{"formula": "amorphous HfO2 with 6.7 OH per 100 Å² of surface", "case": "reaction Hf(NEtMe)4 → HfC12H32N4(H)* (in which the surface's O-H bond parts, with what it took from the surface in brackets; Hf(NEtMe)4 = tetrakis(ethylmethylamido)hafnium) at a full inhibitor layer of trimethoxy(propyl)silane (bound by Si(nPr)(OMe)3 + H* → SiC5H13O2* + CH4O; 2.5 per nm²), less one molecule per cell,, 1.19 nm² surface unit cell, gas-phase pressure of 10 Pa", "xc": "transition-state theory on rev-vdW-DF2//r²SCAN+rVV10", "remark": "not checked against measurements; one patch of a glass that a learned potential made; with estimated vibrations", "log10 of the reverse rate constant in s⁻¹ (250 °C)": 11.7}